Calculated properties

YZrTiNi9 (space group R3m) | r2SCAN | density: 8.048 g/cm³ | mean distance to the nearest neighbour: 2.465 Å | lattice constant a: 4.800 Å | lattice constant c: 23.46 Å | mean distance from Zr to its 16 nearest neighbours: 2.868 Å | mean distance from Ti to its 16 nearest neighbours: 2.860 Å
orthorhombic K4Au4Se7S (space group Imm2) | HSE06 | density: 5.609 g/cm³ | mean distance to the nearest neighbour: 2.705 Å | lattice constant a: 7.333 Å | lattice constant b: 11.09 Å | lattice constant c: 11.13 Å | mean distance from Se to its 2 nearest neighbours: 2.477 Å